* ZrNi2Sb (P63/mmc): r²SCAN room-temperature resistivity 59.8 μΩ·cm
* SrCuGaN (P4/nmm): r²SCAN room-temperature resistivity 27.1 μΩ·cm
* Zr2C (P42/mnm): r²SCAN room-temperature resistivity 27.4 μΩ·cm
* TiTaAl (P63/mmc): r²SCAN room-temperature resistivity 32.1 μΩ·cm
* D019 Ti3In: r²SCAN room-temperature resistivity 68.0 μΩ·cm
* BaSrRhGe (R3m): r²SCAN room-temperature resistivity 73.2 μΩ·cm
* TaZr3C2N2 (P-6m2): r²SCAN room-temperature resistivity 52.9 μΩ·cm
* Sr2Pd3Ge (R-3m): r²SCAN room-temperature resistivity 24.1 μΩ·cm
* Cu2STe (P-4m2): GGA-PBEsol room-temperature resistivity 24.3 μΩ·cm
* Zr2AgZn6 (P6/mmm): GGA-PBEsol room-temperature resistivity 28.8 μΩ·cm
* ScRu2Ga (Fm-3m): GGA-PBEsol room-temperature resistivity 32.4 μΩ·cm
* TaTiRu3Co3 (P4mm): r²SCAN room-temperature resistivity 41.3 μΩ·cm